Simulation summary

Formula; System; Functional; Remark; Result
Nb(CH3)3Cl2(ads) → Nb(CH2)(CH3)2Cl2(ads) + H(ads) on Si-terminated NbSi2(10-12); -; harmonic transition-state theory on rev-vdW-DF2; "this method missed its lab check on barriers; a bond is so stretched that an adsorbate may be little more than its pieces; the barrier may be too low, as DFT didn't follow the whole path"; lg(k_rev/s⁻¹) at 300 °C, site-normalised, unit coverages 0.8
the reaction HCN* → CH* + N* on Si-terminated CoSi2(111); -; harmonic transition-state theory on rev-vdW-DF2; "this method missed its lab check on barriers; the surface itself rearranges"; lg(k_rev/s⁻¹) at 300 °C, site-normalised, unit coverages 6.9
the reaction Si2H6* → SiH3SiH2* + H* on Mo(110) precovered with 8.9 Cl per nm²; 1.12 nm² cell; harmonic transition-state theory on r²SCAN+rVV10//rev-vdW-DF2; "the same calculation in rev-vdW-DF2 missed its lab check on clean surfaces' barriers; the layer rearranges into a higher form than its reference, and a lower one may exist; an adsorbed state may be short-lived; the barrier may be far too high, as the top wasn't joined to the reactant; getting through the layer probably has a higher barrier; no saddle, as the path falls straight to the products"; lg(k_rev/s⁻¹) at 300 °C, site-normalised, unit coverages 8.5
reaction of adsorbed MoO2Br2 with adsorbed Si to form adsorbed MoO2Br and adsorbed SiBr on the Si-terminated (112) surface of MoSi2 in the tetragonal structure; -; harmonic transition-state theory on optB88-vdW//rev-vdW-DF2; "the same calculation in rev-vdW-DF2 missed its lab check on barriers; the surface itself rearranges"; lg(k_rev/s⁻¹) at 300 °C, site-normalised, unit coverages 0.4
the reaction HCl* → Cl* + H* on N/Ti-terminated TiN(100); -; harmonic transition-state theory on rev-vdW-DF2; "this method missed its lab check on barriers; no saddle, as the path falls straight to the products; a reactant or product has no intact minimum"; lg(k_rev/s⁻¹) at 300 °C, site-normalised, unit coverages 3.6
RuHCl(CO)3 + H → RuCl(CO)3 + H2 reaction with all species adsorbed on Ru(0001); -; harmonic transition-state theory on optB88-vdW//rev-vdW-DF2; "the same calculation in rev-vdW-DF2 missed its lab check on barriers; only an estimate, as no saddle converged"; lg(k_rev/s⁻¹) at 300 °C, site-normalised, unit coverages 7.6
the reaction Al(C2H5)2* + RhCl3* → Al(C2H5)2Cl* + RhCl2* on Al/Rh-terminated RhAl(110); -; harmonic transition-state theory on rev-vdW-DF2; "this method missed its lab check on barriers; no saddle, as the path falls straight to the products"; lg(k_rev/s⁻¹) at 300 °C, site-normalised, unit coverages 5.2
fragmentation of surface-bound Ti(CH3)2 into surface-bound Ti(CH3) and CH3 on the Si-terminated (021) plane of C49-type TiSi2 (a shortest, b longest); -; harmonic transition-state theory on r²SCAN+rVV10//rev-vdW-DF2; "the same calculation in rev-vdW-DF2 missed its lab check on barriers; the path may not begin at the reactant's pose; DFT didn't follow the whole path"; lg(k_rev/s⁻¹) at 300 °C, site-normalised, unit coverages 5.8
the reaction hfac* + NH3* → Hhfac* + NH2* on Ir(211); Hhfac: hexafluoroacetylacetone (enol), hfac: hexafluoroacetylacetonate; harmonic transition-state theory on optB88-vdW//rev-vdW-DF2; the same calculation in rev-vdW-DF2 missed its lab check on barriers; lg(k_rev/s⁻¹) at 300 °C, site-normalised, unit coverages 2.4
the reaction AlH3Cl* + RuCl3* → RuHCl3* + AlH2Cl* on Al-terminated RuAl(100); -; harmonic transition-state theory on r²SCAN+rVV10//rev-vdW-DF2; "the same calculation in rev-vdW-DF2 missed its lab check on barriers; the barrier may be far too high, as the path may not begin at the reactant's lowest pose; no saddle was found on the path"; lg(k_rev/s⁻¹) at 300 °C, site-normalised, unit coverages 2.7
Mo(NH2)Br2* → Mo(HBr)(NH)Br* on the Mo/N-terminated β-Mo2N(001) surface; -; harmonic transition-state theory on optB88-vdW//rev-vdW-DF2; "the same calculation in rev-vdW-DF2 missed its lab check on barriers; the program warned about an electronic state; only an estimate, as no saddle converged"; log10 k_b(300 °C) in s⁻¹, backward reaction 9.6
N2H4 + F → NH2NH + HF reaction with all species adsorbed on Rh(111); -; harmonic transition-state theory on RPBE//rev-vdW-DF2; a lower minimum than the products' lies just after the saddle; lg(k_rev/s⁻¹) at 300 °C, site-normalised, unit coverages 7.7